Calculated properties

- O vacancy with 2 N in place of 2 O beside it near the interface of monoclinic HfO2(001) on amorphous SiO2, 0.7 Å from interface 1 in m-HfO2: HSE (remark: one site in one model) net spin magnetic moment in charge state +2 0.00 μB
- interfacial N dangling bond backed by two Ga and one Al, with F added, in Si3N4 on the polar faces of Al0.25Ga0.75N, 1.1 Å deep in Al0.25Ga0.75N, interface 2, N-face (000-1) Al0.25Ga0.75N/Si3N4: HSE (remark: one site in one model) net spin magnetic moment in charge state 0 0.00 μB, shortest interatomic distance from the F atom to a bonded neighbour, N, charge state 0 1.435 Å, IAO-based partial atomic charge on F at total charge 0 -0.21 e
- O vacancy with added NH near the interface of SiO2 on the polar faces of 4H-SiC, 0.7 Å into a-SiO2 from interface 2, SiO2/4H-SiC(000-1) (C face): HSE (remark: one site in one model) net spin magnetic moment in charge state +1 1 μB, Hirshfeld spin on the main spin-bearing atom, N, q = +1 0.39 μB
- vacancy on the Ga site near the interface of SiO2 on both polar surfaces of GaN, 5.9 Å into the GaN from interface 1 (Ga-face (0001) GaN against SiO2), site bonded to 4 N: HSE (remark: one site in one model; a broken-symmetry spin state) net spin magnetic moment in charge state +1 0.00 μB, nearest N–N spacing across the vacancy for q = +1 3.57 Å, Hirshfeld spin on the main spin-bearing atom, N, q = +1 0.76 μB
- an O vacancy near the interface of Al2SiO5 on GaN(0001), 1.1 Å into the amorphous Al2SiO5 from interface 2, the N face, (000-1), of GaN against Al2SiO5, at a site bonded to 2 Al + 1 Si: HSE (remark: one site in one model) net spin magnetic moment in charge state +1 1 μB, nearest Al–Al spacing across the vacancy for q = +1 2.87 Å, Hirshfeld spin on the main spin-bearing atom, Al, q = +1 0.19 μB
- near-interface Ge dangling bond (back-bonds to 2 Ge, 1 O) with its Ge replaced by Sb, GeO2 on Ge(001), 0.8 Å from interface 1 on the Ge side: HSE (remark: one site in one model) net spin magnetic moment in charge state 0 0.00 μB, shortest interatomic distance from the Sb atom to a bonded neighbour, O, charge state 0 1.940 Å, IAO-based partial atomic charge on Sb at total charge 0 0.82 e
- V_In centre in the near-interface region of Al2O3 on cation-terminated In0.5Ga0.5As(001), 9.3 Å into the In0.5Ga0.5As from interface 2, the lower cation-terminated (001) face of In0.5Ga0.5As against Al2O3, at a site bonded to 4 As: HSE (remark: one site in one model) net spin magnetic moment in charge state -2 1 μB, nearest As–As spacing across the vacancy for q = -2 3.54 Å, Hirshfeld spin on the main spin-bearing atom, As, q = -2 0.50 μB
- a Si dangling bond (backed by two N and one O) with added NH2 near the interface of Si4O5N2 on Si(001), 4.1 Å into the amorphous Si4O5N2 from interface 1: HSE (remark: one site in one model; the passivant also bonds to other atoms) net spin magnetic moment in charge state 0 0.00 μB
- a Si vacancy with added H near the interface of HfO2 on Si(001), 3.1 Å into the Si from interface 1, the upper (001) face of Si against HfO2: HSE (remark: one site in one model; the passivant doesn't stay bonded at the defect; the defect moves or rebonds away from this site; its depth differs with its charge) net spin magnetic moment in charge state +2 1 μB, shortest interatomic distance from the H atom to a bonded neighbour, O, charge state +2 0.963 Å, IAO-based partial atomic charge on H at total charge +2 0.39 e, Hirshfeld spin on the main spin-bearing atom, Si, q = +2 0.53 μB